{"compound": "O6RuSi", "space_group": "Cm, #8", "method": "r²SCAN+rVV10", "volume [Å³/atom]": 13.0}
{"compound": "Al5Co8Hf5Mo2", "space_group": "I4/mmm, #139", "method": "r²SCAN", "shear modulus [GPa]": 93, "Young's modulus [GPa]": 235}
{"compound": "O5TaY2", "space_group": "Immm, #71", "method": "r²SCAN", "largest atomic moment [μB]": 0.07, "magnetisation [T]": 0.00, "size of the spin polarisation at Fermi level [%]": 0.00}
{"compound": "BBiNi", "space_group": "C2/c, #15", "method": "r²SCAN+rVV10", "density [g/cm³]": 9.62, "energy above competing phases [meV/atom]": 89, "cohesive energy [eV/atom]": 4.67, "states at Fermi level [per eV per atom]": 0.38}
{"compound": "CoSi2Y", "space_group": "Cmcm, #63", "system": "(110) slab, without spin polarization", "method": "r²SCAN", "surface energy [J/m2]": 1.65}
{"compound": "B3Ga7", "space_group": "P2_1/m, #11", "method": "r²SCAN", "density [g/cm³]": 5.27, "energy above competing phases [meV/atom]": 80, "cohesive energy [eV/atom]": 3.76, "states at Fermi level [per eV per atom]": 0.17}
{"compound": "BiNb6Sb", "space_group": "Fmmm, #69", "method": "r²SCAN", "magnetic moment [μB/atom]": 0.00}
{"compound": "CuO10V4", "space_group": "C2/m, #12", "method": "r²SCAN", "remark": "the magnetic order is undecided", "largest atomic moment [μB]": 0.28, "magnetisation [T]": 0.00, "size of the spin polarisation at Fermi level [%]": 0.00, "lead of parallel spins over the best other order [meV per magnetic atom]": -1}
{"compound": "As2Cu15O20", "space_group": "P-1, #2", "method": "HSE", "computed band gap [eV]": 1.96}
{"compound": "CoGaNbO6", "space_group": "Pna2_1, #33", "method": "r²SCAN+U", "largest atomic moment [μB]": 2.99, "magnetisation [T]": 0.00, "lead of parallel spins over the best other order [meV per magnetic atom]": -37}
{"compound": "Hg4SiO4", "space_group": "P-1", "method": "r²SCAN+rVV10", "magnetic moment [μB/atom]": 0.00}
{"compound": "InSb4ScSr3", "space_group": "Pmn2_1, #31", "method": "r²SCAN", "volume [Å³/atom]": 35.0}
{"compound": "Cr4FeNaS8", "space_group": "Cm, #8", "system": "(001) slab", "method": "r²SCAN", "surface energy [J/m2]": 0.34}
{"compound": "Pa2ZnSi2", "space_group": "P4/mbm", "system": "(210) surface", "method": "r²SCAN", "work function [eV]": 4.02}
{"compound": "MgNi3O6", "space_group": "Cmmm, #65", "method": "the RPA on formation and cohesion (on r²SCAN's orbitals)", "formation energy by the RPA [eV per atom]": -1.27, "cohesive energy by the RPA [eV per atom]": 4.16}
{"compound": "Ba4C3Sn", "space_group": "P2_1/m, #11", "method": "r²SCAN", "formation energy [eV/atom]": -0.34}
{"compound": "berlinite (aluminum phosphate)", "space_group": "P3_121, #152", "method": "r²SCAN", "density [g/cm³]": 2.61, "energy above competing phases [meV/atom]": -80, "cohesive energy [eV/atom]": 5.92, "experimental value": "density 2.57 g/cm³ (printed as specific gravity)"}
{"compound": "MnP5Sc3Ti", "space_group": "R-3m, #166", "method": "r²SCAN+rVV10", "density [g/cm³]": 3.81, "energy above competing phases [meV/atom]": 30, "cohesive energy [eV/atom]": 5.26, "states at Fermi level [per eV per atom]": 0.24}
{"compound": "CaCuO2", "space_group": "P6_122, #178", "method": "r²SCAN+U", "magnetic moment [μB/atom]": 0.00}
{"compound": "O6Re2Ru", "space_group": "P2_1/c, #14", "system": "double counting: following, bands: r2scan, kelvin: 600", "method": "r²SCAN+DMFT at 600 K, paramagnetic", "paramagnet's gap by DMFT [eV]": 0.0, "mass enhancement by DMFT": 1.02, "electronic heat capacity coefficient γ by DMFT, per formula unit [mJ/(mol K²)]": 9.3, "paramagnet's largest lasting local moment along one axis by DMFT [μB]": 0.03, "largest instantaneous local moment along one axis by DMFT [μB]": 1.24}
{"compound": "CdNa2O4Si", "space_group": "I-42m, #121", "method": "r²SCAN", "bulk modulus [GPa]": 86}
{"compound": "Ca2I3Sn", "space_group": "P3m1, #156", "method": "r²SCAN+rVV10", "formation energy [eV/atom]": -1.51}
{"compound": "Ti3PtP2", "space_group": "Pmm2", "method": "r²SCAN+rVV10", "magnetic moment [μB/atom]": 0.00}
{"compound": "PbS3Zr", "space_group": "Pnma, #62", "method": "r²SCAN", "magnetic moment [μB/atom]": 0.00}
{"compound": "CoFe6Pt", "space_group": "P4/mmm, #123", "method": "r²SCAN", "density [g/cm³]": 10.01, "energy above competing phases [meV/atom]": 15, "cohesive energy [eV/atom]": 4.96, "states at Fermi level [per eV per atom]": 0.39}
{"compound": "Na2Cu2F7", "space_group": "Imma", "method": "r²SCAN+U", "volume [Å³/atom]": 12.1}
{"compound": "AsFeGe2Ni2", "space_group": "Pnma, #62", "method": "GGA-PBEsol", "largest atomic moment [μB]": 0.79, "magnetisation [T]": 0.00, "size of the spin polarisation at Fermi level [%]": 0.00, "lead of parallel spins over the best other order [meV per magnetic atom]": -11}
{"compound": "YMnScGaO6", "space_group": "P31m", "method": "r²SCAN", "volume [Å³/atom]": 11.6}
{"compound": "TcMn2Os", "space_group": "Pmm2", "system": "no spin", "method": "r²SCAN", "density [g/cm³]": 13.40, "cohesive energy [eV/atom]": 4.96, "states at Fermi level [per eV per atom]": 1.03}
{"compound": "InPb2SbTe4", "space_group": "R-3m, #166", "method": "r²SCAN+rVV10", "density [g/cm³]": 7.27, "energy above competing phases [meV/atom]": 72, "cohesive energy [eV/atom]": 3.03, "states at Fermi level [per eV per atom]": 0.04}
{"compound": "Al3O5Zn", "space_group": "P6_3mc, #186", "method": "r²SCAN", "magnetic moment [μB/atom]": 0.00}
{"compound": "Be5MgMn3Nb3", "space_group": "P3m1, #156", "method": "r²SCAN", "remark": "the magnetic order is undecided", "largest atomic moment [μB]": 2.12, "magnetisation [T]": 0.10, "size of the spin polarisation at Fermi level [%]": 7, "lead of parallel spins over the best other order [meV per magnetic atom]": -54}